{"formula": "intermetallic RuAl", "sg": "Pm-3m, no. 221", "case": "vacancy-mediated Ta diffusion, on Al's site, paired with a vacancy of Al", "xc": "optB86b-vdW on r2SCAN geometries", "remark": "not checked against measurements; the vacancy wasn't relaxed in its final electronic state", "solute-vacancy binding energy (positive if they attract) [eV]": -0.10}
{"formula": "NiAl", "sg": "Pm-3m", "case": "Zn migration by the vacancy mechanism, on Ni's site, paired with a vacancy of Ni", "xc": "r2SCAN", "remark": "not checked against measurements", "solute-vacancy binding energy (positive if they attract) [eV]": 0.06}
{"formula": "TiN", "sg": "Fm-3m", "case": "Ag migration by the vacancy mechanism, on Ti's site, paired with a vacancy of Ti", "xc": "optB86b-vdW on r2SCAN geometries", "remark": "not checked against measurements", "solute-vacancy binding energy (positive if they attract) [eV]": 0.01}